Calculated properties

Crystal  Space group  Case  Theory  Result
TiAu4  I4/m  +2% biaxial strain in the (001) plane  optPBE-vdW  ΔE vs. the undeformed cell 2.563 meV/atom; direction-averaged in-plane stress σip (positive for tension) 1.183 GPa
CrNi6Sb  P4/mmm, tetragonal  +1.6% uniaxial strain along [110], other dimensions held  GGA-PBEsol  magnetic moment per atom 0.30 Bohr magnetons per atom
InAl5N5Sb  Cm, monoclinic  -  MACE-MPA-0 (machine-learned potential)  V/N 14.7 Å³/atom
Lu2AsTe  P3m1  -  HSE  calculated band gap Eg 0.00 eV